Computed values

With DFT-PBEsol, we obtain for monoclinic Ca₂SiO₄ in P2₁/c (under uniaxial strain of -4.5% in the [100] direction, other dimensions fixed) an effective mass of electrons of 0.48 m0.